Computed values

LDA predicts that polar orthorhombic (Pca21) HfO2 with uncompensated vacancies on 1.56% of the O sites ((111) film at +2% biaxial strain, Hf32O63 cell, single domain, axis 1 the long one and 3 along the polarization as counted from fluorite) (remark: not checked against measurements) has a piezoelectric modulus e33 of -1.47 C m⁻², a piezoelectric modulus e31 of -1.72 C m⁻², a piezoelectric modulus e32 of -1.44 C m⁻², a piezoelectric modulus e15 of -0.27 C m⁻² and a piezoelectric modulus e24 of 0.73 C m⁻².
r²SCAN+rVV10//rev-vdW-DF2 predicts that the surface reaction HF_ad → F_ad + H_ad on Rh(111) in the presence of 11.9 preadsorbed O per nm² (A = 1.01 nm²) (remark: not checked against measurements; the slab's lower magnetic state isn't used) has a reaction energy relative to isolated adsorbed species, without coadsorbate interactions of 0.58 eV.